At the PBEsol level, Cd2Be4Se3S3 (P1) shows a volume of 18.5 Å³ per atom.

At the HSE06+D3(BJ) level, Hf2Ta2S5Se3 (P3m1) (at 6 GPa) shows a density of states within about 0.4 eV of the Fermi level of 0.257 states/eV per atom.

According to LDA+SOC, Co3Pt4Cu (P4/mmm) has a net moment of 0.82 μB per atom.

According to BEEF-vdW, NiAl2Se4 (C2/m) (remark: not the ground state; doubtful) has a calculated band gap of 0.00 eV.